Calculated properties

1. second TS in the aqueous Ga-N bond-breaking reaction between HCl and the GaF2(H2O)-NHGa(OH)2(H2O) cluster model of GaN, 3 further explicit waters, etchant at 1 mol/L, its parts already together, a path on which the metal first binds the new group; at this point: Ga-N breaks and H transfer: B3LYP-D4/C-PCM length of the Ga–N bond to the leaving group 2.843 Å, unsigned wavenumber of the imaginary mode 182 cm-1
2. single Co adatom on the Ta_0.75Ag_0.25 top layer of Ta(110): DFT (PBEsol) (remark: not checked against measurements; functionals disagree on its spin; the added element's arrangement is assumed) hopping barrier along the easiest diffusion direction 1.180 eV, surface exchange barrier 0.810 eV
3. amorphous Ga2O3, O atom (bonded to 3 Ga at 1.87 to 1.94 Å), defect-free, quenched sample 6: r2SCAN with semicore states (remark: such values missed their lab check; a learned potential made the glass) NQCC C_Q for ¹⁷O 6.33 MHz
4. N2 adsorbed on Mo(110) precovered with 1.1 PhMe per nm², surface cell area 1.75 nm²: RPBE//rev-vdW-DF2 (remark: the same calculation in rev-vdW-DF2 missed its lab check on clean surfaces) adsorption energy ΔE_ads (exothermic negative) -0.85 eV
5. ZB gallium(III) arsenide, As-B pair (AsGa–BGa), q = +2: r2SCAN meta-GGA (remark: such values missed their lab check; one k-point can split like atoms by about 0.3 eV) defect-induced change in the 3d binding energy of one arsenic atom 1.3 Å from the center of the defect (initial-state model, relative to the perfect crystal) 1.46 eV, defect-induced change in the 3d binding energy of one arsenic atom 2.0 Å from the center of the defect (initial-state model, relative to the perfect crystal) 2.61 eV, mean initial-state As 3d binding energy shift of 2 atoms at 2.9 Å from the defect centre, relative to the pristine crystal 0.65 eV, mean initial-state As 3d binding energy shift of 2 atoms at 3.2 Å from the defect centre, relative to the pristine crystal 1.19 eV, defect-induced change in the 3d binding energy of one arsenic atom 3.9 Å from the center of the defect (initial-state model, relative to the perfect crystal) 0.64 eV, defect-induced change in the 3d binding energy of one arsenic atom 4.3 Å from the center of the defect (initial-state model, relative to the perfect crystal) 1.20 eV
6. HZO in Pc, La-W pair (LaHf–WHf), polar orthorhombic phase, Hf and Zr in alternate (001) planes, charge -1, spin 1, about C1 symmetry, nucleus: Zr with 7 O at 2.01 to 2.34 Å, 3.44 Å from the atom with the most spin: PBEsol on HSE06 geometries (remark: not checked against measurements) quadrupolar coupling constant of ⁹¹Zr 18.8 MHz
7. CH3 adsorbed on Si-terminated MnP-type RhSi(011) (axes b < a < c) precovered with 20.2 Rh per nm², surface cell area 1.58 nm²: rev-vdW-DF2 closest C(ads)–Rh(surf) contact 2.01 Å, d(C–H) in the adsorbate 1.10 Å
8. the aqueous cleavage of the Ti-N bond of TiF3-NHTi(OH)3 (a cluster model of the oxidised surface of a nitride of Ti) by H3PO4, 3 further explicit waters, etchant at 1 mol/L, a path on which the metal first binds the new group: r2SCAN-D4/SMD//B3LYP-D4 (remark: this method missed its lab check; rough, as its top isn't a saddle; the metal has fewer neighbors than in many solids, so may react far more easily than its film; the metal may hold too few waters; ωB97M-V's barriers on metals are below measured ones; forms with a further bridge, which can be much lower, were left out) overall free-energy barrier ΔG‡ (25 °C, largest climb from the reactants or any earlier minimum) 30.9 kJ mol⁻¹, log10 of the per-bond transition state theory rate in s⁻¹ at 25 °C in 1 M etchant 7.4
9. hydrolytic splitting of the Ge–Ge bond of the Ge model cluster GeH(GeH3)(OH)-GeH3 in water with the help of H3PO4, explicit solvation by 3 extra waters, 1 molar etchant, direct channel, not via an adduct: ωB97M-V/SMD//B3LYP-D4 (remark: this method missed its lab check) Gibbs free energy of the reactant complex relative to the separated reactants at 25 °C 23.5 kJ mol⁻¹, ΔG‡ relative to separated reactants at 25 °C (TS1: Ge–O forming, Ge–Ge breaking, H transfer) 149.3 kJ mol⁻¹, ΔG of the intermediate vs. separated reactants (bond broken, new group bound to the center, 25 °C) 144.0 kJ mol⁻¹, relative Gibbs energy of the post-reaction complex (25 °C, separated reactants as zero) 14.2 kJ mol⁻¹
10. monoclinic hafnium dioxide in P2_1/c, W-vacancy pair (WHf–VO), charge +1, spin 1/2, on the O site with 4 Hf at a mean 2.20 Å, about C1 symmetry, nucleus: Hf with 6 O at 2.00 to 2.23 Å, 3.48 Å from the atom with the most spin: DD-PBE0 on HSE06 geometries (remark: hardly checked against measurements for such a metal; the isotropic part lacks core polarization) A_iso(¹⁷⁷Hf) -11.1 MHz, dipolar ¹⁷⁷Hf hyperfine coupling constant T (A∥ = a_iso + 2T) -0.93 MHz
11. the reaction Rh(CH2CHCH2)3* → Rh(CH2CHCH2)2* + CH2CHCH2* on Rh(111) precovered with 3.8 I per nm², 1.57 nm² cell: harmonic transition-state theory on r2SCAN+rVV10//rev-vdW-DF2 (remark: the same calculation in rev-vdW-DF2 missed its lab check on clean surfaces' barriers; any barrier to entering the layer is left out; only an estimate, as no saddle converged; the slab's lower magnetic state isn't used) log10 of the reactive sticking coefficient at 300 °C, neglecting site blocking by the layer 0.0
12. zinc telluride in F-43m, Sn on the Zn site (SnZn), lowest-energy configuration for each charge state: HSE06 hybrid DFT (remark: not checked against measurements) isotropic elastic dipole in charge state +1 with the Fermi level at the VBM (positive for lattice expansion) 7.6 eV
13. the reaction Ti(N(CH3)2)2Cl2(g) + 6 SiH3Cl(g) → TiSi2(s) + 4 SiH2Cl2(g) + 2 CH3NCH2(g) + 6 H2(g): ωB97M(2) with measured sublimation enthalpies and rev-vdW-DF2's formation energy of the solid (remark: the same calculation in ωB97M-V missed its lab check) ΔH_298K for the reaction 1.63 eV
14. In-Ga-Zn oxide (amorphous, 1:2:1 metal atomic ratio), Ga atom (bonded to 4 O; 3.47 Å from the defect) at an O vacancy holding one H (charge -1; as H on metal; the missing O was bonded to 1 In and 2 Ga; nearest metals Ga at 1.7 Å, Ga at 2.1 Å, Ga at 2.5 Å, In at 3.2 Å and In at 3.4 Å): LAK on r2SCAN geometries (remark: such values missed their lab check; a learned potential made the glass; metals trap two of the electrons, and in HSE06 such forms are almost never as stable as charge +1; includes a lasting rearrangement of the glass) C_Q(⁷¹Ga) 17.4 MHz
15. reactant adduct in the vapor-phase protolysis step Ti(CH3O)2I2 + CH3OH → Ti(CH3O)3I + HI, singlet state: ωB97X-D3(BJ) entropy difference ΔS vs. free reactants (298 K, 1 bar) -172.6 J/(mol K), q_Hirshfeld (first reactant fragment) -0.20 e
16. vanadium mononitride in P-6m2, Li solute, rich limits from the elemental reference phases or the onset of spontaneous vacancy formation, neglecting secondary compound phases: PBEsol on r2SCAN geometries (remark: the same calculation in r2SCAN missed its lab check; this route is in doubt) equilibrium activation energy Q for diffusion via V vacancies in the V-rich limit, measured from its lowest-energy site 6.54 eV, activation energy for V-vacancy-mediated diffusion at equilibrium under N-rich conditions, referenced to the most stable site 3.78 eV